Q: What does HSE06 give for Zn replacing Cu in CuAu-ordered CuAlS$_2$ (1 out of 16) (remark: doubtful: it includes the strain energy of another functional's geometry)?
A: The substitution energy is 1.65 eV.

Task: estimate the optPBE-vdW result for vanadium replacing Hf (site 2 of 2) in Hf$_2$ZrTi$_3$N$_6$ (space group P3m1) (1 out of 8) (remark: doubtful: it includes the strain energy of another functional's geometry).
Answer: substitution energy 1.52 eV

Task: estimate the HSE06 result for Te substituting for Ag (5-fold site) in Ag6GeSO8 (space group I41/amd) (1 in 12) (remark: doubtful: it includes the strain energy of another functional's geometry).
Answer: substitution energy 0.07 eV

Q: What does LDA give for S replacing P (site 1 of 2) in In$_3$NPAs (space group Cm) (1 out of 6) (remark: doubtful: it includes the strain energy of another functional's geometry)?
A: The substitution energy is -0.55 eV.

Q: What does PBEsol give for Pb replacing Bi (site 2 of 2) in a sheet of SnGeBi$_4$Te$_8$ (1 out of 8) (remark: doubtful)?
A: The substitution energy is 0.25 eV.

Q: What does r2SCAN give for Cd substituting for Mg in SrMgAu5 (space group I-4m2) (1 in 4)?
A: The substitution energy is 0.72 eV.

Q: What does r2SCAN+SOC give for Si replacing Te in kesterite Cu$_2$ZnGeTe$_4$ (1 out of 16) (remark: doubtful: it includes the strain energy of another functional's geometry)?
A: The substitution energy is 1.77 eV.

Task: estimate the PBEsol result for Zn replacing Mg (site 1 of 2) in Mg$_2$WMoO$_6$ (space group R3) (1 out of 8).
Answer: substitution energy 2.84 eV

Q: What does LDA give for As replacing S (site 3 of 5) in Mg$_3$Cd$_3$S$_5$Te (space group Cm) (1 out of 15) (remark: doubtful: it includes the strain energy of another functional's geometry)?
A: The substitution energy is 2.37 eV.

Task: estimate the optB88-vdW result for Lu substituting for In in AgInTe2 (space group I-42d) (1 in 8).
Answer: substitution energy -1.73 eV

Q: What does HSE06 give for Ni substituting for Pd in Sc2Pd2Ag (space group P4/mbm) (1 in 12)?
A: The substitution energy is 0.94 eV.

Task: estimate the PET-OMat-S (machine-learned potential) result for In replacing Au in AuCu$_2$Zn (space group I4/mmm) (1 out of 8).
Answer: substitution energy 0.57 eV

Task: estimate the MACE-MPA-0 (machine-learned potential) result for Si replacing Ge in Ca$_3$PdGa$_3$Ge$_2$ (space group P31m) (1 out of 6).
Answer: substitution energy 0.34 eV

Task: estimate the HSE06 result for Cu substituting for V (7-fold site) in V5Se4 (space group I4/m) (1 in 15) (remark: doubtful: it includes the strain energy of another functional's geometry).
Answer: substitution energy 1.17 eV

Task: estimate the MS0 result for Pb replacing In in InGa$_3$PAs$_3$ (space group R3m) (1 out of 4) (remark: doubtful: it includes the strain energy of another functional's geometry).
Answer: substitution energy 1.47 eV

Task: estimate the LDA result for Au substituting for Zn (site 2 of 5) in Ca2NiZn7 (space group C222) (1 in 21) (remark: doubtful: it includes the strain energy of another functional's geometry).
Answer: substitution energy -0.48 eV